r²SCAN run on rhombohedral MgZrO3 (R3c, no. 161) finished: isochoric specific heat at 298 K = 0.579 J/(g K)
r²SCAN+rVV10 run on orthorhombic MgMn3Se4 (Pmn2_1, no. 31) finished: isochoric specific heat at 298 K = 0.371 J/(g K)